crystal  symmetry  case  functional  remark  result
LaCuZnGa2  I-4m2  -  BEEF-vdW  -  density of states N(E) averaged over approximately E_F ± 0.4 eV 0.457 states/eV per atom
HfZrTiNi4As3P  Pm  -  PBEsol  doubtful: the average over energy may be far from the value at the Fermi level itself, and can even change the other way  density of states N(E) averaged over approximately E_F ± 0.4 eV 0.410 states/eV per atom
La3TiSb5  P63/mcm  Hf on the Ti site, 1 in 4  rev-vdW-DF2  doubtful  density of states N(E) averaged over approximately E_F ± 0.4 eV 0.349 states/eV per atom
La2Ag3GaAl4  P-4m2  neutral La vacancy, 30-atom cell  SCAN+rVV10  -  density of states N(E) averaged over approximately E_F ± 0.4 eV 0.462 states/eV per atom
LaIrSbO6  P312  neutral O vacancy, 27-atom cell  r2SCAN  -  density of states N(E) averaged over approximately E_F ± 0.4 eV 0.250 states/eV per atom; spin polarization near E_F -59.28 %; M_tot per cell 3 μ_B; maximum atom-resolved spin moment 0.569 μ_B
Ru2Al3  I4/mmm  Mn substituting for Al (next to 6 Al and 8 Ru), 1 in 15  PBEsol+SOC  -  density of states N(E) averaged over approximately E_F ± 0.4 eV 0.352 states/eV per atom; M_tot per cell 2.721 μ_B; maximum atom-resolved spin moment 2.841 μ_B; maximum absolute m_orb over all atomic sites 0.009 μ_B
Mg5AuZn2  Fmmm  neutral interstitial Au, 32-atom cell  PBEsol  -  density of states N(E) averaged over approximately E_F ± 0.4 eV 0.317 states/eV per atom
Cr3C2 (trichromium dicarbide)  Cmcm  Ti on the Cr site (site 2 of 2), 1 in 18  HSE06  doubtful: the cell isn't fully relaxed  density of states N(E) averaged over approximately E_F ± 0.4 eV 0.444 states/eV per atom
L10 NiPt  P4/mmm  Cd substituting for Pt, 6.25% Cd  PBEsol  -  density of states N(E) averaged over approximately E_F ± 0.4 eV 1.502 states/eV per atom
Ti4SnBiN2  P-6m2  neutral Bi vacancy, 32-atom cell  r2SCAN+rVV10  -  density of states N(E) averaged over approximately E_F ± 0.4 eV 0.608 states/eV per atom
Y3Cu4Si4  C2/m  Lu substituting for Y (12-fold site), 1 in 9  HSE06  -  density of states N(E) averaged over approximately E_F ± 0.4 eV 0.180 states/eV per atom
Y4PtAl3  Pmm2  neutral Pt vacancy, 32-atom cell  r2SCAN+D3(BJ)-ATM+SOC  -  density of states N(E) averaged over approximately E_F ± 0.4 eV 0.803 states/eV per atom
CaY2Cu2Al7  C2/m  neutral Y vacancy, 36-atom cell  HSEsol  -  density of states N(E) averaged over approximately E_F ± 0.4 eV 0.323 states/eV per atom
Hf3VS4Se4  Pm  -  r2SCAN  -  density of states N(E) averaged over approximately E_F ± 0.4 eV 0.290 states/eV per atom; spin polarization near E_F 69.04 %; maximum atom-resolved spin moment 1.436 μ_B
In6Ga  C2/m  Mg substituting for In (next to 2 Ga and 10 In), 1 in 24  OFR2  -  density of states N(E) averaged over approximately E_F ± 0.4 eV 0.395 states/eV per atom
TaNb3Fe12  Im-3m  -  OFR2  -  density of states N(E) averaged over approximately E_F ± 0.4 eV 0.974 states/eV per atom; spin polarization near E_F -31.19 %; maximum atom-resolved spin moment 1.122 μ_B
Ni2Ge (dinickel germanide)  P63/mmc  Fe on the Ge site, 1 in 12  r2SCAN+rVV10  -  density of states N(E) averaged over approximately E_F ± 0.4 eV 0.567 states/eV per atom; spin polarization near E_F -10.26 %; M_tot per cell 5.436 μ_B; maximum atom-resolved spin moment 3.327 μ_B
BaMg2Au  R3m  Cd on the Au site, 1 in 8  TM  -  density of states N(E) averaged over approximately E_F ± 0.4 eV 0.750 states/eV per atom
MgMn6P4  P-6m2  neutral Mg-on-P antisite (6-fold site), 33-atom cell  PBEsol  -  density of states N(E) averaged over approximately E_F ± 0.4 eV 0.824 states/eV per atom; spin polarization near E_F -15.61 %; M_tot per cell 24.98 μ_B; maximum atom-resolved spin moment 1.843 μ_B
Pt3Cu  Cmmm  neutral antisite Cu on the Pt sublattice (next to 4 Cu and 8 Pt), 32-atom cell  PBEsol  -  density of states N(E) averaged over approximately E_F ± 0.4 eV 0.933 states/eV per atom
CaPd6As4  P-6m2  Zn on the As site (9-fold site), 1 in 12  optB88-vdW  -  density of states N(E) averaged over approximately E_F ± 0.4 eV 0.490 states/eV per atom
AuSn2  C2/c  Bi on the Sn site, 1 in 16  TM  -  density of states N(E) averaged over approximately E_F ± 0.4 eV 0.448 states/eV per atom
VNbO4  I-4m2  -  r2SCAN+D3(BJ)-ATM  doubtful: the average over energy may be far from the value at the Fermi level itself, and can even change the other way  density of states N(E) averaged over approximately E_F ± 0.4 eV 0.380 states/eV per atom
SrCa2ZnN  Pmmm  -  r2SCAN+D3(BJ)  -  density of states N(E) averaged over approximately E_F ± 0.4 eV 0.648 states/eV per atom